Calculated properties

Crystal & System & Method & Remark & ¹⁷O C_Q [MHz] & Quadrupole asymmetry parameter η \\
\hline
a-InGaZnO$_{4}$ model prepared by cooling at 270 K/ps & O atom (of a hydroxyl; neighbours Zn at 1.94 Å (which has 4 O), Ga at 2.13 Å (5 O), In at 2.39 Å (6 O); H at 0.991 Å; 0.99 Å from the defect) at interstitial H (charge -1; as a hydroxyl; nearest metals Zn at 2.1 Å, Ga at 2.3 Å, Ga at 2.5 Å, In at 2.9 Å and In at 3.2 Å) & LAK on r2SCAN geometries & such values missed their lab check; a learned potential made the glass; metals trap two of the electrons, and in HSE06 such forms are almost never as stable as charge +1; includes a lasting rearrangement of the glass; the sign means little, as η is near 1 & 4.71 & 0.93 \\